Computed values

According to DFT (PBE), Ru has a mean density of states in a window of roughly ±0.2 eV centred on E_F of 0.841 states/eV per atom.